Calculated properties

Within DFT (PBEsol), zircon-type LuPO4 is found to have a lowest optical phonon at the zone centre (negative if imaginary) of 112.4 cm⁻¹, a mean electronic relative permittivity of 3.397, a long-wavelength refractive index (mean over directions) of 1.843 and a birefringence (extraordinary less ordinary index) of 0.103. In the lab, it shows a refractive index of 1.675 (at 589 nm, in the basal plane).